Simulation summary

formula; space group; theory; result
TaSnS3Se; P3m1; PBE+D3(BJ); electronic density of states near the Fermi level (within about 0.2 eV) 0.350 states/eV per atom
In3Al3PAs5; Cm; HSE06@PBE; theoretical smallest direct gap 1.512 eV